Calculations on S on N's site next to a vacancy of N in wurtzite AlN [P63mc] (charge -2) with r2SCAN (remark: such values missed their lab check) yield an initial-state N 1s core-level shift ΔE_B with respect to the perfect crystal for the atom at 4.5 Å from the defect centre of -0.63 eV.